DFT results

Formula & System & Method & Remark & Electron barrier shift (positive for an increase in effective work function) [eV] \\
\hline
H on the O site of o-Hf$_{0.5}$Zr$_{0.5}$O$_2$ sandwiched between TiN(111) electrodes having 5.6 more O per nm² & 1.9 angstrom from the electrode's outer atomic plane at interface no. 1, bonding partners 2 Hf and 3 Ti, 6.3×10¹³ per square centimetre & DFT-r2SCAN & one site in one model; the oxide holds a little charge at the Fermi level; only its sign was checked against measurements & 0.12 \\
Cl_O substitution in the TaN(001)/amorphous HfO$_2$/TaN(001) sandwich & 2.0 angstrom from the electrode's outer atomic plane at interface no. 1, bonding partners 3 Hf and 1 Ta, 8.0×10¹³ per square centimetre & DFT-PBEsol & one site in one model; only its sign was checked against measurements & -0.18 \\
interstitial O in a stack of amorphous HfO2 between Pt(111) electrodes & 1.9 Å from the electrode's outer plane at interface 2, 9.9×10¹³ per cm² & DFT-r2SCAN & one site in one model; includes a wider rearrangement of the stack; only its sign was checked against measurements & 0.47 \\
Ti_Si in an amorphous-SiO$_2$ stack between Ru(0001) electrodes carrying 1.1×10¹⁴ additional O per cm² & distance 2.6 Å to the electrode's outermost atomic plane, interface 1, bonds to 4 O, 10.5×10¹³ cm⁻² & DFT-r2SCAN & one site in one model; another form of the defect shifts it differently; only its sign was checked against measurements & 0.24 \\
interstitial hydrogen in a monoclinic HfO$_2$(010) stack between Mo(110) electrodes & interface 1, 3.2 Å on the electrode side, density per area 9.4×10¹³ cm⁻² & DFT-PBEsol & one site in one model; only its sign was checked against measurements & -0.03 \\
interstitial nitrogen in a stack of amorphous HfO$_2$ sandwiched between Ru(0001) electrodes & 1.0 Å from the terminating plane of the electrode at interface 1, density per area 10.5×10¹³ cm⁻² & DFT-PBEsol & one site in one model; only its sign was checked against measurements & 0.05 \\
TiN(001)/m-ZrO$_2$(010)/TiN(001) stack with an interstitial O & interface 1, 4.1 Å on the electrode side, density per area 9.2×10¹³ cm⁻² & DFT-PBEsol & one site in one model; the defect moves or rebonds away from this site; only metastable here; the oxide holds a little charge at the Fermi level; only its sign was checked against measurements & 0.02 \\
interstitial F in a TiN(001)/a-HfO$_2$/TiN(001) stack with an excess of 5.2 O per nm² & 2.5 Å from the terminating plane of the electrode at interface 1, density per area 8.6×10¹³ cm⁻² & DFT-HSE06 & one site in one model; includes a wider rearrangement of the stack; only its sign was checked against measurements & 0.02 \\
oxygen vacancy in a Ti$_3$AlC(001)/m-HfO$_2$(001)/Ti$_3$AlC(001) electrode stack & 2.0 angstrom from the electrode's outer atomic plane at interface no. 2, bonding partners 1 Al and 2 Hf, 7.5×10¹³ per square centimetre & DFT-PBEsol & one site in one model; the oxide holds a little charge at the Fermi level; only its sign was checked against measurements & 0.07 \\
interstitial F in an amorphous SiO$_2$ stack with Mo(110) electrodes on both sides and 1.8 extra O per nm² & interface 1, 2.8 Å on the electrode side, density per area 8.9×10¹³ cm⁻² & DFT-r2SCAN & one site in one model; includes a wider rearrangement of the stack; only its sign was checked against measurements & -0.07 \\
H on O's site in a stack of amorphous Al2O3 between Ru(0001) electrodes & 1.1 Å from the electrode's outer plane at interface 1, at a site bonded to 2 Al + 1 Ru, 10.5×10¹³ per cm² & DFT-r2SCAN & one site in one model; the defect moves or rebonds away from this site; only its sign was checked against measurements & -0.51 \\
interstitial F in a stack of amorphous HfO2 and amorphous SiO2 between TiN(001) electrodes with 1.7 more O per nm² & 1.8 Å from the electrode's outer plane at interface 1 (with the amorphous HfO2), 8.6×10¹³ per cm² & LAK & one site in one model; includes a wider rearrangement of the stack; only its sign was checked against measurements & -0.17 \\